First-principles data

Crystal  Symmetry  Case  Theory  Remark  Magnetic moment per atom [μB per atom]  experiment
Hf2SnV2Se10  P-3m1  -  r2SCAN+rVV10  -  0.15  -
ZrMnGe  P-62m  up-up-down magnetic order  DFT (r2SCAN)  -  0.31  -
CeZnPO  R-3m  -  DFT (r2SCAN)  -  0.25  -
FeCo3Cd4  P4/mmm  -  WC  -  0.74  -
Cr3AlN2  P6_3/mmc  lattice parameters set to Ti3AlN2 values  hybrid DFT (HSE06)  -  1.43  -
Pt5CoCu4Bi2  Cm  -  DFT (LDA)  -  0.16  -
Fe3Si2  R-3m  under biaxial strain of -2.25% in the (0001) plane  hybrid DFT (HSE06)  -  1.36  -
Co11Si5  Pm-3m  -  MS-PBEl  -  0.69  -
CoAuIn  Imma  -  DFT-PBEsol  -  0.32  -
LiLa2RuO6  C2/m  -3.6% biaxial (001) strain at constant perpendicular cell length  DFT (r2SCAN)  -  0.30  -
La3TiAl2O9  P-3m1  under 12 GPa  EV93  -  0.07  -
Cr7Ga3  C2/m  -  DFT-PBEsol  doubtful  0.24  -
PbMoF6  Fm-3m  -  DFT (r2SCAN)  -  0.25  -
RhCo3Ni2Al6  I4/mmm  -  HISS  -  0.34  -
CrZn3Se4  P-43m  AFM, alternating (110) planes  DFT (r2SCAN)  -  0.00  -
cubic Mn3Ga  Fm-3m  under 1.5 GPa  DFT-PBEsol  -  0.01  Mn3Ga (cubic D0_3, Fm-3m): saturation moment per atom = 0.133 μB (film, 300 K, on V-buffered MgO, possible atomic disorder)